Computed values

the transition state of the gas-phase ligand exchange Cu(acac)2 + Al(CH3)3 → Cu(acac)(CH3) + Al(acac)(CH3)2 (doublet path; acac: acetylacetonate) was studied in ωB97X-D3(BJ), where its forming Al–O bond length equals 1.86 Å and its Al–O Mayer bond order (forming bond) equals 0.55. the product complex of the gas-phase ligand exchange Ir(acac)(cod) + Al(CH3)3 → Ir(CH3)(cod) + Al(acac)(CH3)2 (singlet; acac: acetylacetonate, cod: 1,5-cyclooctadiene) was studied in ωB97X-D3(BJ), where its Al-O internuclear distance for the bond formed in going from reactants to products equals 1.85 Å and its Mayer bond order (MBO) of the Al–O bond created during the reaction equals 1.38.